r2SCAN gives a Co dopant on an Al site in rhombohedral perovskite AlLaO3 (total magnetic moment 0 μB for q = 0 and 1 μB for q = -1, metastable configuration at q = -1) (remark: a lower electronic state was found; such barriers missed their lab check, and real ones can be far lower) a Marcus barrier for electron capture in charge state 0 of 0.03 eV, a classical thermal barrier for hole capture from the 1D configuration-coordinate model, starting charge state -1 of 0.68 eV and a Marcus barrier for valence-band hole capture by the -1 charge state of 0.57 eV.